When Mo4Rh8Co3Ir intermetallic (space group Cm) is calculated with DFT-r2SCAN, the net spin moment is 0.29 μB/atom.

When Nb3W6Ta2Mo intermetallic (space group Immm) (at 3 GPa) is calculated with DFT-r2SCAN, the calculated bandgap is 0.00 eV.